DFT results

clean α-Al2O3(0001) slab, surface Al atom (bonded to 3 O, and to Ru of the adsorbate; 0.5 Å above the adsorbate-free surface's top heavy atom) beside intact adsorbed RuCp2, surface coverage 0.73 nm⁻² by r²SCAN+rVV10 => Al-O bond distance 1.74 Å, Al–Ru bond length to the adsorbate 2.88 Å